The (1 1 0) facet of Cu$_{2}$BaO$_{2}$ [I4$_{1}$/amd, tetragonal] was studied in DFT-PBEsol, where its surface energy per unit area equals 0.74 J/m². Within DFT (r2SCAN), the (210) surface of BaPt2Zn9 [I41/amd] is found to have a surface energy per unit area of 0.97 J/m². Within DFT (r2SCAN), the (1 1 1) facet of BeIr$_{2}$Si [Fm-3m, cubic] is found to have a surface energy per unit area of 1.82 J/m². Within DFT (r2SCAN), the (010) surface of U2V2O11 [P21/c] is found to have a surface energy per unit area of 0.44 J/m². The (21-31) facet of Rh$_{3}$ScSi$_{2}$ [P6/mmm, hexagonal] was studied in DFT (r2SCAN), where its surface energy per unit area equals 1.64 J/m². Within r²SCAN+rVV10, the (1 0 -1) facet of Ru$_{4}$Fe$_{2}$Y$_{3}$ [P-1, triclinic] is found to have a surface energy per unit area of 2.22 J/m². The (21-31) surface of Mg4Zn12TeS15 [R3m] was studied in DFT (r2SCAN), where its surface energy per unit area equals 0.76 J/m². The (1 1 -1) facet of MgCaSrTeO$_{6}$ [Pc, monoclinic] was studied in DFT (r2SCAN), where its surface energy per unit area equals 1.42 J/m². Within DFT (r2SCAN), the (111) surface of La2MgO4 [Cmce] is found to have a surface energy per unit area of 1.05 J/m². The (1 1 -1) facet of Ga$_{2}$Mn$_{2}$Ge [C2/m, monoclinic] was studied in DFT (r2SCAN), where its surface energy per unit area equals 0.99 J/m². The (301) surface of AgZnInTe3 [C2221] was studied in r²SCAN+rVV10, where its surface energy per unit area equals 0.44 J/m². Within DFT (r2SCAN), the (3 3 1) facet of HgCu$_{4}$Gd [F-43m, cubic] is found to have a surface energy per unit area of 1.50 J/m².